Simulation summary

Q: What does r²SCAN give for Ta$_2$Nb$_2$Mn (Fmmm, No. 69)?
A: The lattice constant a is 4.482 Å, the lattice constant b is 4.487 Å, the lattice constant c is 16.33 Å, the density is 12.19 g/cm³, the mean distance to the nearest neighbour is 2.730 Å and the mean distance from Mn to its 8 nearest neighbours is 2.692 Å.

Task: estimate the PBEsol+DMFT result for Ta4NiAl (I422).
Answer: largest lasting moment of a d shell in the paramagnet 0.069 μB, largest instantaneous moment of a d shell 1.087 μB and mass enhancement of the quasiparticles 1.038